Formula & Functional & Remark & Adsorption energy difference between the foot of the step and the terrace (step minus terrace, negative if the step is favored) [eV] \\
\hline
isolated Ru adatom at the A-type step (square microfacet) of Au(111) & RPBE & the adatom is metastable, as it's lower once it enters or rearranges the surface & -0.885 \\
isolated Nb atom adsorbed at the B-type ledge of Al(111) (triangular microfacet geometry) & GGA-PBEsol & the adatom is metastable, as it's lower once it enters or rearranges the surface; the adatom is partly embedded, or the surface buckles under it & -1.545 \\
a single Co adatom at a close-packed step of Ag(100) & GGA-PBEsol & - & -0.377 \\
a single Nb adatom at a close-packed step of Pt(100) & r2SCAN+rVV10 & the adatom is metastable, as it's lower once it enters or rearranges the surface & -0.426 \\
a single Ag adatom at an A step (with a square microfacet) of Os(0001) & RPBE & - & -0.552 \\
isolated Mn adatom at the A-type step (square microfacet) of Ti(0001) & RPBE & the adatom is metastable, as it's lower once it enters or rearranges the surface; functionals disagree on its spin & -0.494 \\
Fe monomer at a close-packed step on Mo(110) & r2SCAN+rVV10 & the slab's magnetism may be an artefact & -0.621 \\
isolated Ir adatom at the A-type step (square microfacet) of Ni(111) & r2SCAN+rVV10 & - & -1.558 \\
W monomer at a close-packed step on Rh(100) & GGA-PBEsol & the adatom is metastable, as it's lower once it enters or rearranges the surface & -0.444 \\